Computed values

Calculations on AuIrSe2 [R-3m] with DFT-r2SCAN yield a hole mass (in the ab plane) of 1.2 m_e and a hole mass (along c) of 0.57 m_e. Calculations on Cu3AsO4 [P-43m] with DFT-r2SCAN yield an interband ε2 (0.5 eV) of 5.2, an interband ε2 (0.75 eV) of 6.6, an interband ε2 (1 eV) of 4.6, an interband ε2 (1.25 eV) of 3.8, an interband ε2 (1.5 eV) of 3.3 and an interband ε2 (2 eV) of 2.7. With DFT-r2SCAN, we obtain for c-sodium thiophosphate a field gradient Vzz (Na) of -1.14 ×10²¹ V/m², a field gradient's asymmetry (Na) of 0.00, a quadrupole coupling size (Na) of 2.87 MHz, a highest NQR line (Na) of 1.44 MHz, a field gradient Vzz (P) of 0.00 ×10²¹ V/m² and a field gradient Vzz (S) of 19.6 ×10²¹ V/m². Calculations on Ti2NbGa4 [I4/mmm] with DFT-r2SCAN yield a mean interband ε2 from 800 to 2500 nm of 27. With r2SCAN shifted to the HSE06 gap, we obtain for Zn4SiS6 [Cc] a refractive index at 589 nm (along b) of 2.44, a refractive index at 589 nm (at 17° from c) of 2.44 and a refractive index at 589 nm (at 37° from a) of 2.45. With DFT-r2SCAN, we obtain for Ca2Pt4ZnAl3 [P-4m2] a field gradient Vzz (Ca) of 1.72 ×10²¹ V/m², a field gradient's asymmetry (Ca) of 0.32, a quadrupole coupling size (Ca) of 1.70 MHz, a highest NQR line (Ca) of 0.360 MHz, a field gradient Vzz (Zn) of 1.01 ×10²¹ V/m² and a field gradient's asymmetry (Zn) of 0.00. Calculations on BaMo6Te8 [R-3] with r2SCAN+rVV10 yield a colour CIELAB (L*) of 70, a colour CIELAB (a*) of -1, a colour CIELAB (b*) of -3 and a colour CIELAB (C*) of 3. With DFT-r2SCAN, we obtain for Sr4CaMg5 [P4/mmm] a mean Bader charge (Sr) of 1.14 e, a mean Bader charge (Ca) of 1.20 e and a mean Bader charge (Mg) of -1.15 e. Calculations on Cs2HgAlBr5 [I4mm] with r2SCAN+rVV10 shifted to the HSE06 gap yield an onset of direct absorption at 1 per μm of 4.01 eV, a calculated onset above band gap of 0.08 eV, an onset of direct absorption at 10 per μm of 4.17 eV, a direct absorption at 589 nm of 0.00 per μm and an efficiency of an ideal solar cell 0.5 μm thick by direct absorption of 0.0 %. With DFT-r2SCAN, we obtain for NiSi2 [Cmce] a nearest neighbours (Ni–Si) of 2.32 Å. Calculations on Ba2Ta3WO12 [R-3m] with r2SCAN+U yield a mean Bader charge (Ba) of 1.68 e, a mean Bader charge (Ta) of 3.06 e, a mean Bader charge (W) of 2.96 e and a mean Bader charge (O) of -1.29 e. With r2SCAN+rVV10, we obtain for Ca6CuN [C2/m] a resistivity times mean free path along worst axis of 28.1 ×10⁻¹⁶ Ω m². With DFT-r2SCAN, we obtain for GdRh2B2C [I4/mmm] a states at the Fermi level of 0.33 per eV per atom. With DFT-r2SCAN, we obtain for BaIr2P2 [C2/c] an interband ε2 (3 eV) of 11 and an interband ε2 (5 eV) of 7.2. Calculations on CaZrRuO6 [P-31c] with DFT-r2SCAN yield a shear modulus of 48.9 GPa, a Young's modulus of 127 GPa, a Poisson ratio of 0.30, a density of 4.58 g/cm³, a hydrostatic bulk modulus of 92.2 GPa and a universal anisotropy index of 0.95. With DFT-r2SCAN, we obtain for Li2InRhO4 [P2/m] an electron density of states mass of 1.0 m_e, an effective density of conduction states at 300 K of 2.6e+19 per cm³, a distance to the next conduction band of 1.02 eV, a hole mass of 2.3 m_e, a hole density of states mass of 2.5 m_e and an effective density of valence states at 300 K of 9.7e+19 per cm³.